r2SCAN gives Co4GeSi (space group P3m1) an E_f of -0.14 eV per atom.
r2SCAN gives monoclinic B2O3 (boric oxide) (space group Cc) an E_f of -2.43 eV per atom. Measurements on B2O3 (phase not stated) find a formation enthalpy of -1263.6 kJ/mol (298 K).
r²SCAN+rVV10 predicts that triclinic CoAlCrBSe6 (space group P-1) has an E_f of -0.48 eV per atom.
r²SCAN+U predicts that orthorhombic SrLa2CoO6 (space group Cmcm) has an E_f of -2.84 eV per atom.
PBEsol gives orthorhombic LiZr10CoPd10Pb10 (space group C222) an E_f of -0.50 eV per atom.
r2SCAN gives Ca3Ti2VN6 (space group P-3m1) an E_f of -1.47 eV per atom.
r²SCAN+rVV10 predicts that HfTi4Se10 (space group P-3m1) has an E_f of -1.34 eV per atom.
r2SCAN gives orthorhombic-I zirconium oxide (space group Pbca) an E_f of -3.73 eV per atom. Measurements on ZrO2 (phase not stated) find a formation enthalpy of -260 kcal/mol.
r²SCAN+U gives Cu3SnO5 (space group P212121) an E_f of -1.12 eV per atom.
r2SCAN gives cubic CaGd2O4 (space group Fd-3m) an E_f of -3.50 eV per atom.
r2SCAN gives monoclinic Y3FeNi (space group C2/m) an E_f of -0.09 eV per atom.
r²SCAN+rVV10 gives Bi2ZrSnS6 (space group Pmn21) an E_f of -0.85 eV per atom.